{"compound": "CaAuZn2Sn", "space_group": "I4mm, no. 107", "method": "r²SCAN", "interband ε_2 at 3 eV": 12, "interband ε_2 at 5 eV": 5.3}
{"compound": "Y4PSe2", "space_group": "R-3m, no. 166", "method": "r2SCAN+rVV10", "N(E_F) [per eV per atom]": 0.38}